Computed values

- CdHg5Te6 (P3m1, #156), -1.6% uniaxial strain along [0001]: GGA-PBEsol strain energy per atom 1.295 meV/atom, uniaxial stress (+ tensile, − compressive) -0.779 GPa
- K2ThBr6 (P-31m), -1% uniaxial strain along [11-20]: PET-OMat-S+D3(BJ) (machine-learned potential) strain energy per atom 0.171 meV/atom, uniaxial stress (+ tensile, − compressive) -0.134 GPa
- alpha-lead monoxide, -1.5% biaxial strain in the (110) plane: rVV10 strain energy per atom 2.675 meV/atom, mean in-plane normal stress in the tension-positive convention -1.416 GPa
- In3GaAlN5 (R3m, #160), -3% biaxial strain in the (10-10) plane: PET-OMat-S (machine-learned potential) strain energy per atom 22.44 meV/atom, mean in-plane normal stress in the tension-positive convention -8.599 GPa
- CdZn2In2O6 (R3m), +3% biaxial strain in the (11-20) plane, other dimensions held: r²SCAN+D3(BJ)-ATM strain energy per atom 21.98 meV/atom, mean in-plane normal stress in the tension-positive convention 8.243 GPa
- NbCr2C2 (R-3m), +1.5% uniaxial strain along [1-100]: SevenNet-l3i5 (machine-learned potential) strain energy per atom 1.511 meV/atom, uniaxial stress (+ tensile, − compressive) 3.059 GPa
- Mg3Hf2TiIr3Ga3 (Imm2, #44), +1.2% biaxial strain in the (001) plane: PET-OMAD-S (machine-learned potential) strain energy per atom 0.950 meV/atom, mean in-plane normal stress in the tension-positive convention 0.827 GPa
- RaSr2Se3 (P-3m1, #164), +1% biaxial strain in the (11-20) plane: vdW-DF2 strain energy per atom 1.524 meV/atom, mean in-plane normal stress in the tension-positive convention 0.704 GPa
- arsenic(III) selenide (As2Se3) (R-3m, #166), +1.2% biaxial strain in the (0001) plane: r²SCAN+D3(BJ) strain energy per atom 2.548 meV/atom, mean in-plane normal stress in the tension-positive convention 1.494 GPa
- β1-Cu3Al (Fm-3m, #225), +2% biaxial strain in the (111) plane, other dimensions held: EAM (force field) strain energy per atom 9.044 meV/atom, mean in-plane normal stress in the tension-positive convention 5.247 GPa
- Cd2Sn2AsSb3 (C2, #5), +3% uniaxial strain along [100], other dimensions held: SevenNet-l3i5 (machine-learned potential) strain energy per atom 4.906 meV/atom, uniaxial stress (+ tensile, − compressive) 1.487 GPa
- rutile stannic oxide (P42/mnm, #136), +3% shear strain between [100] and [001]: rigid-ion Morse (force field) strain energy per atom 4.214 meV/atom, shearing stress 3.758 GPa
- Na2TaBiO6 (R3, #146), -1.6% biaxial strain in the (0001) plane: GGA-PBEsol strain energy per atom 4.454 meV/atom, mean in-plane normal stress in the tension-positive convention -3.632 GPa
- zirconium trisulphide (ZrS3) (P21/m, #11), +1.5% uniaxial strain along [010]: rVV10 strain energy per atom 1.939 meV/atom, uniaxial stress (+ tensile, − compressive) 1.920 GPa
- α-SnS (Pnma), -1.5% biaxial strain in the (001) plane: r²SCAN strain energy per atom 1.432 meV/atom, mean in-plane normal stress in the tension-positive convention -0.610 GPa
- zinc-blende CdTe (F-43m), +4.5% uniaxial strain along [110]: r²SCAN+D4 strain energy per atom 8.074 meV/atom, uniaxial stress (+ tensile, − compressive) 1.642 GPa
- Pb4SSe2Te (P4/mmm, #123), -1% biaxial strain in the (001) plane: GGA-PBEsol strain energy per atom 2.602 meV/atom, mean in-plane normal stress in the tension-positive convention -1.514 GPa
- NiCuSb2 (P-3m1, #164), +2% biaxial strain in the (11-20) plane, other dimensions held: CHGNet 0.3.0 (machine-learned potential) strain energy per atom 8.549 meV/atom, mean in-plane normal stress in the tension-positive convention 3.392 GPa
- Mg2SO (Cmmm), +1.8% shear strain between [010] and [100]: GGA-PBEsol strain energy per atom 0.206 meV/atom, shearing stress 0.211 GPa
- InSbTe3 (R3m, #160), +3% shear strain between [1-100] and [0001]: r²SCAN+D4 strain energy per atom 0.370 meV/atom, shearing stress 0.121 GPa
- ZrCoBi (F-43m), +2% uniaxial strain along [110], other dimensions held: AM05 strain energy per atom 4.974 meV/atom, uniaxial stress (+ tensile, − compressive) 4.145 GPa
- Pb4Cd2S3Se3 (C2/m), +2.25% uniaxial strain along [010]: GGA-PBEsol strain energy per atom 2.586 meV/atom, uniaxial stress (+ tensile, − compressive) 1.470 GPa
- Rb2Ca2SbBi (P4mm, #99), +3% uniaxial strain along [100], other dimensions held: GGA-PBEsol strain energy per atom 4.121 meV/atom, uniaxial stress (+ tensile, − compressive) 1.068 GPa
- CaZn2P2 (P-3m1, #164), +3% biaxial strain in the (0001) plane: PET-OMat-S (machine-learned potential) strain energy per atom 15.50 meV/atom, mean in-plane normal stress in the tension-positive convention 4.020 GPa